When Sc8P3S4O [R-3m, no. 166] is calculated with vdW-DF2, the N(E) within ~0.4 eV of EF is 0.442 states/eV per atom.

We ran r2SCAN on Si substituting for Ge (next to 6 Co and 3 Ti) in TiCoGe [P31m] (1 in 9) (remark: doubtful) and found that its N(E) within ~0.4 eV of EF is 0.511 states/eV per atom, its spin polarization near EF is -0.14 %, its total spin moment per cell is 3.394 μB and its largest single-site spin moment (m_max) is 1.199 μB.

When As at the Ge position (As_Ge) (site 5 of 8) in Sn3Si5Ge8 [R3m, no. 160] (site fraction 1/24) is calculated with LDA, the N(E) within ~0.4 eV of EF is 0.151 states/eV per atom.

We ran r2SCAN+rVV10 on Zr2TiNb3N6 [P3m1] and found that its N(E) within ~0.4 eV of EF is 0.340 states/eV per atom.

We ran r2SCAN+D3(BJ) on Zr at the Ti position (Zr_Ti) (site 1 of 2) in NbTi2SnS8 [C2, no. 5] (site fraction 1/8) and found that its N(E) within ~0.4 eV of EF is 0.320 states/eV per atom.

When a neutral Ti-site vacancy (V_Ti) in TiIr5 [Cmmm, no. 65] (36 atoms per supercell) is calculated with HSE06, the N(E) within ~0.4 eV of EF is 0.629 states/eV per atom.

We ran r2SCAN on Rh7Ge [Pmm2] and found that its N(E) within ~0.4 eV of EF is 1.255 states/eV per atom.

We ran HISS on Ni5SnGe [P4/mmm, no. 123] and found that its N(E) within ~0.4 eV of EF is 0.173 states/eV per atom.